Computed values

formula	symmetry	case	functional	remark	result
SiH4 adsorbed on the Ru(0001) surface precovered with 7.9 × 10^14 O atoms/cm²	-	1.02 nm² cell	rev-vdW-DF2	it may split as it lands	nearest surface Ru distance from adsorbate Si 2.38 Å; nearest surface Ru distance from adsorbate H 1.68 Å; max. Si-H bond length (adsorbate) 1.85 Å
Mo(CO)6 adsorbed on fluorinated monoclinic HfO2(001), with 7.6 bridging F per nm²	-	coverage 0.95 per nm², intact	RPA+rSE@PBEsol//r2SCAN+rVV10	not checked against measurements; one of several forms of this termination; the surface is metastable, as it has a lower form	adsorbate binding energy E_b (more negative = stronger binding) -1.00 eV
β-trisilicon tetranitride	-	O_N-P_Si, charge -2, C1 symmetry, atom: the defect's O, with 2 Si as neighbours	r2SCAN meta-GGA	-	largest eigenvalue of the on-site force-constant matrix (all other atoms held fixed) 47.9 eV/Å²; on-site force constant along the intermediate principal axis (all other atoms fixed) 16.2 eV/Å²; self-force constant along the softest principal axis with the rest of the lattice frozen 7.30 eV/Å²
an adatom of Mo on the S face on free-standing monolayer MoSSe (Janus 2H)	-	-	rev-vdW-DF2	the same atoms are lower as another defect; not checked against measurements	ΔH_f(q = 0) vs bcc Mo 4.86 eV
amorphous SiO2 with 4.1×10¹⁴ OH/cm²	-	reaction O-H* + SiH3(NSi2H6) → O-SiH3* + disilazane (first ligand exchange), 1.45 nm² cell	transition-state theory on r2SCAN+rVV10	this method missed its lab check on barriers; one patch of a glass that a learned potential made	common logarithm of the barrier-crossing frequency per free site, in s⁻¹, from the gas at 1 Torr and 100 °C 0.3; common logarithm of the barrier-crossing frequency per free site, in s⁻¹, from the gas at 1 Torr and 200 °C 0.1; common logarithm of the barrier-crossing frequency per free site, in s⁻¹, from the gas at 1 Torr and 300 °C -0.1; common logarithm of the barrier-crossing frequency per free site, in s⁻¹, from the gas at 1 Torr and 400 °C -0.1; base-10 logarithm of the rate constant (s⁻¹) at 100 °C, with the adsorbed state as the initial state 4.3; base-10 logarithm of the rate constant (s⁻¹) at 200 °C, with the adsorbed state as the initial state 5.7
CHF2CH2(g) dissociating to CHF2(g) and CH2(g)	-	parent molecule: 2,2-difluoroethyl radical	ωB97M-V//ωB97X-D3(BJ)	not checked against measurements	dissociation energy at 0 K 4.41 eV
the aqueous cleavage of the Si-H bond of Si(SiH3)(NH2)(OH)-H (a cluster model of silicon with nitrogen) by F⁻	-	3 further explicit waters, etchant at 1 mol/L, associative path	LC-ωPBE-D3(BJ)/SMD//B3LYP-D4	this method missed its lab check; the change with temperature is unreliable	log10 of the Eyring rate constant per bond (s⁻¹) at 80 °C and 1 M etchant 0.1
reaction TaCp(CO)* → Ta(Cp)* + CO* on N-terminated ε-TaN(10-11)	-	-	harmonic transition-state theory on rev-vdW-DF2	this method missed its lab check on barriers; an earlier saddle may be higher	log10 k_f(200 °C) in s⁻¹ -1.1; log10 k_f(300 °C) in s⁻¹ 1.4; log10 k_f(400 °C) in s⁻¹ 3.3; log10(k_rev/s⁻¹) at 300 °C, per site at unit coverages 10.3
underdense amorphous InGaZnO4 of density 4.75 g/cm³	-	O atom (bonded to 2 In and 2 Zn; 2.51 Å from the defect) at an O vacancy holding two H (charge +2; as one H on metal and a hydroxyl; the missing O was bonded to 1 In and 3 Zn; nearest metals Zn at 1.9 Å, In at 1.9 Å, Zn at 2.0 Å, Zn at 3.1 Å and Zn at 3.2 Å)	LAK on r2SCAN geometries	such values missed their lab check; a learned potential made the glass	nuclear quadrupole coupling constant C_Q of ¹⁷O -2.12 MHz
Hf(NMe2)4 adsorbed on a free monolayer of WSe2	-	coverage 0.66 per nm², intact	r2SCAN+rVV10	not checked against measurements	adsorbate binding energy E_b (more negative = stronger binding) -0.72 eV
gaseous RhF⁻	-	quartet, anion of: rhodium monofluoride	ωB97X-D3(BJ)	a ground state's spin is unsure	distance between the rhodium and fluorine atoms 2.069 Å
polar orthorhombic (Pca21) Hf0.5Zr0.5O2 with La on 3.12% of the cation sites, Al on 3.12% of the cation sites and compensating vacancies on 1.56% of the O sites	-	stress-free, one quasi-random Hf15Zr15LaAlO63 cell	DFT-LDA	not checked against measurements	lattice parameter a 5.197 Å; lattice parameter b 4.985 Å; lattice constant c 5.030 Å
amorphous phase of In-Ga-Zn-O with 5:1:3 cation stoichiometry	-	O atom (bonded to 2 Ga and 2 Zn; 3.80 Å from the defect) at an O vacancy holding one H (charge -1; as H on metal; the missing O was bonded to 1 Ga and 2 Zn; nearest metals Zn at 2.0 Å, Zn at 2.0 Å, Ga at 2.1 Å, In at 2.6 Å and Ga at 3.3 Å)	r2SCAN meta-GGA	not checked against measurements; a learned potential made the glass; metals trap two of the electrons, and in HSE06 such forms are almost never as stable as charge +1; without the cell's charged background, about 0.2 eV higher per unit of positive charge; with the core hole its sign may differ	O 1s binding energy shift in the initial-state approximation, relative to the O mean in the pristine film 0.78 eV; O 1s binding energy shift in the initial-state approximation, relative to the same atom without the defect 0.03 eV
*SiI2 → *SiI + *I on t-WSi2(112) (tetragonal phase, Si-terminated)	-	-	rev-vdW-DF2	not checked against measurements; a pose with a barely broken bond is lower	surface reaction energy ΔE, each adsorbate in its own cell -0.32 eV
YPtSn	Pnma	r2SCAN structure, axes b < a < c	PBEsol + Boltzmann transport with a constant mean free path	the same calculation in r2SCAN missed its lab check; so anisotropic that a polycrystal's value can lie far from the mean	apparent charge-carrier density from the modulus of the mean Hall constant at 295 K 3.18 ×10²² cm⁻³; Hall mobility μ_H at 295 K per nanometer of mean free path 1.05 cm2/V·s
two-atom system of uncharged Li and Cd in free space	-	lowest electronic state found, relative to the separate atoms	scalar-relativistic Hartree-Fock	not checked against measurements	interatomic potential at 0.8 Å 78.25 eV; interatomic potential at 0.9 Å 50.61 eV; interatomic potential at 1 Å 33.25 eV; interatomic potential at 1.1 Å 22.49 eV; interatomic potential at 1.2 Å 15.70 eV; interatomic potential at 1.3 Å 11.29 eV